DFT results

DD-PBE0 on HSE06 geometries predicts that an iron interstitial (Fe_i) in baddeleyite-type hafnium oxide (charge -1, spin 1/2, about C1 symmetry, nucleus: Hf with 7 O at 2.08 to 2.28 Å and 1 Fe at 2.74 Å, 2.74 Å from the atom with the most spin) has a local spin population from Voronoi analysis of -0.104 electrons.
DD-PBE0 on HSE06 geometries predicts that the boron–vacancy pair (B_Si–V_Si) in diamond cubic silicon (charge 0, spin 1/2, about Cs symmetry, nucleus: Si with 4 Si at 2.36 Å, 5.89 Å from the atom with the most spin) has a local spin population from Voronoi analysis of 0.013 electrons.
r2SCAN on HSE06 geometries predicts that copper replacing silicon (Cu_Si) in zinc blende SiGe (space group F-43m) (an ordered alloy, charge -2, spin 1/2, about Cs symmetry, nucleus: Cu with 4 Ge at 2.32 to 2.36 Å, part of the defect, 2.36 Å from the atom with the most spin) has a local spin population from Voronoi analysis of 0.204 electrons.
DD-PBE0 on HSE06 geometries predicts that tungsten replacing silicon (W_Si) in 4H-silicon carbide (4H polytype, charge 0, spin 1, on the quasi-cubic site of Si, about C3v symmetry, nucleus: W with 4 C at 2.02 to 2.07 Å, part of the defect and with the most spin) has a local spin population from Voronoi analysis of 1.356 electrons.
r2SCAN on HSE06 geometries predicts that a silicon vacancy (V_Si) in tetragonal hafnium silicate (HfSiO4) (space group I4_1/amd) (charge -2, spin 1, about C2 symmetry, nucleus: Si with 4 O at 1.62 to 1.63 Å, 3.4 Å from the atom with the most spin, mean of 2 alike) (remark: this charge is never the stable one) has a local spin population from Voronoi analysis of 0.000 electrons.
PBEsol on HSE06 geometries gives tin replacing silicon (Sn_Si) in sinoite (disilicon dinitride oxide) (charge -1, spin 1/2, about C1 symmetry, nucleus: Si with 1 O at 1.62 Å and 3 N at 1.72 to 1.75 Å, 3.02 Å from the atom with the most spin) (remark: this charge is never the stable one) a local spin population from Voronoi analysis of 0.008 electrons.
r2SCAN on HSE06 geometries gives tungsten replacing titanium (W_Ti) in rutile titanium dioxide (charge +1, spin 1/2, about D2h symmetry, nucleus: O with 3 Ti at 1.94 to 1.97 Å, 4.62 Å from the atom with the most spin, mean of 4 alike) a local spin population from Voronoi analysis of 0.001 electrons.
DD-PBE0 on HSE06 geometries gives a defect pair of gallium replacing silicon and nitrogen replacing oxygen (Ga_Si–N_O) in α-quartz silica (space group P3_221) (charge 0, spin 1, about C1 symmetry, nucleus: Si with 3 O at 1.59 Å and 1 N at 1.77 Å, 1.77 Å from the atom with the most spin) a local spin population from Voronoi analysis of 0.008 electrons.
r2SCAN on HSE06 geometries predicts that a defect pair of phosphorus replacing silicon and a nitrogen vacancy (P_Si–V_N) in beta-silicon nitride (space group P6_3/m) (charge +1, spin 1/2, on the N site with 3 Si at a mean 1.74 Å, about C1 symmetry, nucleus: P with 3 N at 1.68 Å, part of the defect and with the most spin) (remark: this charge is never the stable one) has a local spin population from Voronoi analysis of 0.284 electrons.
HSE gives phosphorus replacing aluminum (P_Al) in wurtzite aluminum nitride (space group P6_3mc) (charge -3, spin 1/2, about C1 symmetry, nucleus: P with 1 N at 1.81 Å and 3 Al at 2.43 to 2.55 Å, part of the defect and with the most spin) (remark: this charge is never the stable one) a local spin population from Voronoi analysis of 0.519 electrons, a spin-up minus spin-down s occupation in the atom's PAW sphere of 0.024 electrons, a p-projected spin magnetization within the atom's PAW sphere of 0.319 electrons and a d contribution to the site's PAW-sphere spin magnetisation of 0.006 electrons.
PBEsol on HSE06 geometries predicts that manganese replacing gallium (Mn_Ga) in wurtzite gallium nitride (charge -1, spin 5/2, about C3v symmetry, nucleus: Mn with 4 N at 2.07 to 2.08 Å, part of the defect and with the most spin) has a local spin population from Voronoi analysis of 4.344 electrons.
DD-PBE0 on HSE06 geometries gives lanthanum replacing hafnium (La_Hf) in monoclinic HZO (HfZrO4) (space group Pc) (polar orthorhombic phase, Hf and Zr in alternate (001) planes, charge 0, spin 1/2, about C1 symmetry, nucleus: Hf with 7 O at 2.09 to 2.20 Å, 2.13 Å from the atom with the most spin) (remark: a lower, rearranged state exists; the defect's images may have set the spin's place) a local spin population from Voronoi analysis of -0.007 electrons.